First-principles data

tetragonal Cs₂SrV₄O₁₂ (space group P4/mmm), uniaxial [001] strain of +1.5% by PBEsol => orientationally averaged effective hole mass (harmonic average) 2.903 m0, total energy per atom referenced to zero strain 0.670 meV per atom, axial stress under uniaxial loading (tensile positive) 0.905 GPa
MnS (space group Cmc21), -1.5% uniaxial strain along [100] by LDA (remark: doubtful) => orientationally averaged effective hole mass (harmonic average) 6.002 m0
rhombohedral NaCrSe₂ (space group R3̄m), uniaxial [11̄00] strain of +1.5% by PBEsol (remark: doubtful) => orientationally averaged effective hole mass (harmonic average) 2.747 m0
anatase-type SnO2 (space group I41/amd), +1.2% biaxial strain in the (001) plane by PBEsol (remark: doubtful) => orientationally averaged effective hole mass (harmonic average) 2.832 m0
orthorhombic MgZn₂O₃ (space group Imm2) by LAK => orientationally averaged effective hole mass (harmonic average) 0.855 m0
triclinic SiO₂ (space group P1), -1% isotropic strain within the (001) plane by LDA (remark: doubtful) => orientationally averaged effective hole mass (harmonic average) 5.012 m0
tetragonal MgZn₂Te₃ (space group P4̄m2), +6.75% shear deformation between [100] and [001] by PBEsol => orientationally averaged effective hole mass (harmonic average) 0.270 m0, total energy per atom referenced to zero strain 9.519 meV per atom, shear stress τ 1.526 GPa
orthorhombic Al₂TiO₅ (space group Cmc2₁) by PBEsol => orientationally averaged effective hole mass (harmonic average) 1.624 m0
hexagonal TiO₂ (space group P6₃/mmc) by LDA (remark: doubtful) => orientationally averaged effective hole mass (harmonic average) 1.355 m0 [measured: TiO2 (anatase, I41/amd): hole mass = 0.8 m_e]
tetragonal Pb₂ZrTiO₆ (space group I4/m), -1% isotropic strain within the (110) plane by PBEsol => orientationally averaged effective hole mass (harmonic average) 0.624 m0, total energy per atom referenced to zero strain 3.170 meV per atom, mean in-plane stress (negative in compression) -3.689 GPa
Ba2ScTaO6 (space group Pmm2), +3% uniaxial strain along [100] by r²SCAN (remark: doubtful) => orientationally averaged effective hole mass (harmonic average) 1.790 m0
orthorhombic YScInN₃ (space group Imm2) by revPBE (remark: doubtful) => orientationally averaged effective hole mass (harmonic average) 0.628 m0
orthorhombic In₂Ga₂AlN₅ (space group C222₁), uniaxial [010] strain of +1% by PBE => orientationally averaged effective hole mass (harmonic average) 0.259 m0, total energy per atom referenced to zero strain 0.521 meV per atom, axial stress under uniaxial loading (tensile positive) 1.276 GPa
YGa3Al4N8 (space group Cm) by LDA => orientationally averaged effective hole mass (harmonic average) 3.190 m0
tetragonal BaSrZr₂O₆ (space group P4/mmm) by optB88-vdW (remark: doubtful) => orientationally averaged effective hole mass (harmonic average) 1.219 m0
c-BP by r²SCAN => orientationally averaged effective hole mass (harmonic average) 0.263 m0